First-principles data

fluorinated α-Al2O3(0001), θ(F) = 15.3 nm⁻², ligand transfer F* + TaCl5 → Cl* + TaFCl4, which hands Cl to a top Al atom (originally bonded to 3 O and 3 F), surface unit cell of 1.37 nm²; r2SCAN+rVV10 (remark: this method missed its lab check on barriers; a lower path may exist; a surface atom is also pulled from its site; the product has a lower form); overall barrier (largest rise from any state to a later one, desorption included): 2.92 eV
hydroxylated rutile SnO2(110) (4.7 terminal OH nm⁻², 4.7 bridging OH nm⁻²), reaction O-H* + SnMe(NMe2)3 → O-SnMe(NMe2)2* + HNMe2 (first ligand exchange), surface cell area 1.29 nm²; rev-vdW-DF2//r2SCAN+rVV10 (remark: r2SCAN+rVV10 missed its lab check on barriers; no saddle was found; sensitive to the slab's thickness; the barrier from the intact adsorbed state is unknown); overall barrier (largest rise from any state to a later one, desorption included): 0.50 eV
AlN(0001) with a mixed 3:1 OH:H2O termination covering all outermost Al atoms, etch step *Al + *OH + HBr(g) → *Al-Br + H2O(g) (HBr turning OH into H2O), 1.00 nm² supercell; HSE06-D3(BJ)//r2SCAN+rVV10 (remark: not checked against measurements; a higher saddle may lie on the way; includes a rearrangement after desorption; other bonds change too; the polar slab has an unscreened field; the saddle covers only a later part of the step; the saddle may be that of another motion; the surface is metastable, as it has a lower form); overall barrier (largest rise from any state to a later one, desorption included): 0.45 eV
hydroxylated w-ZnO(10-10) (3.0 terminal OH, 3.0 bridging OH and 3.0 H2O per nm²), reaction O-H* + Hf(NMe2)4 → O-Hf(NMe2)3* + HNMe2 (first ligand exchange), surface cell area 1.34 nm²; r2SCAN+rVV10 (remark: this method missed its lab check on barriers; a barrierless path may exist; includes a rearrangement after desorption); overall barrier (largest rise from any state to a later one, desorption included): 0.09 eV